Simulation summary

tetragonal Co4Pt3 (I4/mmm) / PBEsol+DMFT / largest lasting moment of a d shell in the paramagnet: 1.254 μB / largest instantaneous moment of a d shell: 1.785 μB / mass enhancement of the quasiparticles: 3.066
orthorhombic Co3FeMnNi3 (Cccm) / MEAM (force field) / volume: 11.2 Å³/atom
orthorhombic Mg4SSe2Te (Pmm2), at 2 GPa / PBE0@PBE / calculated smallest direct gap: 3.550 eV
cubic HfV (Pm-3m), spins up-up-down-down / r²SCAN / net moment: 0.00 μB/atom
double perovskite Ba2MgO6U, +1% biaxial strain in the (111) plane / GGA-PBEsol / calculated band gap: 2.09 eV
orthorhombic La4SbSe2Si (Imma) / SevenNet-0 (machine-learned potential) (remark: without LO-TO splitting) / top optical phonon: 203 cm-1
hexagonal SZr (P6_3mc) / DFT-LDA / energy relative to the P4/nmm structure: 451.7 meV/atom
orthorhombic Cl5H6SeSi2Ta (Cmc2_1) / PBEsol0+SOC / calculated smallest direct gap: 4.250 eV
monoclinic BaFeLaO6Sn (Pc) / r²SCAN+rVV10 (remark: not the ground state; doubtful) / hole mass (harmonic mean over directions): 1.443 m_e
trigonal S3Se2TeZr3 (P3m1) / HSE06+D3(BJ) / density of states within about 0.2 eV of the Fermi level: 0.145 states/eV per atom
tetragonal As3KZn4 (P4/mmm) / GW (G0W0@HSE06) / calculated smallest direct gap: 1.025 eV
tetragonal B2MgMn2 (I4/mmm) / GGA-PBEsol / net moment: 0.18 μB/atom
rhombohedral F6FeTl (R-3) / DFT-LDA / net moment: 0.62 μB/atom
orthorhombic CaS4V2 (Pnma) / GGA-PBEsol (remark: doubtful: the average over energy may be far from the value at the Fermi level itself, and can even change the other way) / density of states within about 0.4 eV of the Fermi level: 0.643 states/eV per atom
rhombohedral NaScTe2 (R-3m) / GGA-PBEsol / onset of strong absorption (10 per μm): 1.426 eV / reflectance at 589 nm: 39.75 % / refractive index at 589 nm: 3.250 / extinction coefficient at 589 nm: 1.875 / refractive index at 193 nm: 1.788 / extinction coefficient at 193 nm: 1.905
orthorhombic LiO4Tc (Cmcm) / HSE / volume: 13.7 Å³/atom
rhombohedral Cu2PdZn2 (R-3m), on the lattice of PdAu2Zn2 / GGA-PBEsol / density of states within about 0.2 eV of the Fermi level: 0.280 states/eV per atom
hexagonal Hf5Si3 (P6_3/mcm) / DFT-LDA / reflectance at 589 nm: 52.42 % / refractive index at 589 nm: 3.457 / extinction coefficient at 589 nm: 3.033 / refractive index at 193 nm: 2.085 / extinction coefficient at 193 nm: 2.689
monoclinic Ag2CuNiO4 (P2/m), +0.5% biaxial strain in the (001) plane / r²SCAN / volume: 11.6 Å³/atom
monoclinic AsClTe (C2/m) / PET-OMat-S+D3(BJ) (machine-learned potential) / lowest optical phonon at the zone centre (negative if imaginary): 50.75 cm⁻¹
tetragonal Hg2PbSeTe2 (I4/mmm) / HSE / calculated band gap: 0.00 eV
monoclinic Co2MoNiSi5 (Cm), -0.5% uniaxial strain along [001] / GGA-PBEsol / volume: 13.1 Å³/atom
tetragonal As2Ba3OZn (P4/mmm) / HSE / mean electron mass: 0.47 m_e
orthorhombic CoNi5Pt6 (Cmmm) / PBEsol+DMFT / largest lasting moment of a d shell in the paramagnet: 1.360 μB / largest instantaneous moment of a d shell: 1.825 μB / mass enhancement of the quasiparticles: 1.874
TaNb4Ru5 (P2/m), at 2.5 GPa / PET-OMat-S (machine-learned potential) / volume: 15.9 Å³/atom
rhombohedral Co4Ga3Zn (R-3m) / HSE03 / density of states within about 0.2 eV of the Fermi level: 0.204 states/eV per atom
orthorhombic B4CrFe2Mg (Pmmm) / rVV10 / net moment: 0.28 μB/atom
triclinic F3Ge3O4Sb (P1), on the lattice of Ge3PO4F3 / GGA-PBEsol / calculated band gap: 2.00 eV
orthorhombic Sn2Sr3Zn2 (Immm) / SevenNet-0 (machine-learned potential) / lowest optical phonon at the zone centre (negative if imaginary): 34.19 cm⁻¹
cubic HfPd7 (Fm-3m), at 4.5 GPa / r²SCAN / lattice constant a: 7.839 Å / density: 12.73 g/cm³ / mean distance to the nearest neighbour: 2.772 Å / shortest distance from Hf to its first shell of neighbours: 2.772 Å / longest distance from Hf to its first shell of neighbours: 2.772 Å / change in volume: -2.208 %
tetragonal Cu12InSn2 (I4/m) / WC / density of states within about 0.4 eV of the Fermi level: 0.260 states/eV per atom
orthorhombic Al3Ga2P8Sc3 (Cmm2), +0.8% biaxial strain in the (001) plane / HSE / calculated band gap: 1.72 eV